DFT results

LiFeO<sub>2</sub>(001) surface (I4<sub>1</sub>/amd), 4.1 Å slab | DFT (PBEsol) | magnetization M: 1.1 μB/atom
RuFe<sub>2</sub>(001) surface (Fmmm), 12.4 Å slab | DFT (PBE) | magnetization M: 2.0 μB/atom
MnNi<sub>2</sub>Ge<sub>2</sub> (Cmcm) | DFT (PBE) | magnetization M: 0.7 μB/atom
PtPdCo2 (Pmmm), (110) surface, 6.5 Å film | r2SCAN+rVV10 | magnetization M: 1.2 μB/atom
CoAl(11-20) surface (R-3m), 5.4 Å slab | DFT-LDA | magnetization M: 0.4 μB/atom
α-Co(0001) surface, 6.0 Å slab | WC | magnetization M: 1.7 μB/atom
Bi<sub>2</sub>FeAlO<sub>6</sub> (R3) | LAK | magnetization M: 0.5 μB/atom
VSn<sub>2</sub>S<sub>6</sub> (C2/m), two-dimensional (2D) nanosheet, 1 ML | DFT-LDA | magnetization M: 0.1 μB/atom
NiPt, thin (110)-oriented layer, ≈12-Å-thick layer, film plane {100} in the underlying cubic frame, outermost Pt exchanged for Si | DFT (PBE) | magnetization M: 0.2 μB/atom
L12 Fe3Pt (Pm-3m), (111) surface, 6.5 Å film | r2SCAN meta-GGA | magnetization M: 2.3 μB/atom
CrMnTe<sub>2</sub> (P-3m1) | DFT (PBE) | magnetization M: 1.9 μB/atom
CoPt<sub>2</sub>Ni(110) surface (Pmmm), 8.6 Å slab | DFT (PBEsol) | magnetization M: 0.8 μB/atom
FeCo2Pt3 (C2/m) | DFT (PBE) | magnetization M: 1.3 μB/atom
tetrataenite (NiFe), (110) slab, 8.7 Å slab | DFT-LDA | magnetization M: 1.6 μB/atom
FeRh, thin (110)-oriented layer, ≈8 Å thick, Fe → Mg substitution at the outermost Fe sites | DFT (PBE) | magnetization M: 1.1 μB/atom
Fe<sub>3</sub>Ni<sub>2</sub>(001) surface (Immm), 19.7 Å slab | DFT (PBEsol) | magnetization M: 1.8 μB/atom
2H-VS<sub>2</sub> | vdW-DF | magnetization M: 0.3 μB/atom
Rh<sub>2</sub>Co<sub>2</sub>NiPtAl<sub>6</sub> (Imm2) | WC | magnetization M: 0.1 μB/atom
TiVO<sub>4</sub>(100) surface (P-42<sub>1</sub>m), 6.8 Å slab | DFT (PBEsol) | magnetization M: 0.2 μB/atom
L12 MnNi3 (Pm-3m), (111) surface, 8.1 Å film | DFT (PBEsol) | magnetization M: 1.3 μB/atom
D022 VAl<sub>3</sub>(100) surface (I4/mmm), 3.8 Å slab | vdW-DF | magnetization M: 0.4 μB/atom
Gd<sub>2</sub>LuScO<sub>6</sub> (P2<sub>1</sub>/c) | RPBE+U | magnetization M: 1.4 μB/atom
CoFe (Cmmm), (010) surface, 8.1 Å film | RPBE | magnetization M: 2.3 μB/atom
CoCu (P-6m2) | optB86b-vdW | magnetization M: 0.7 μB/atom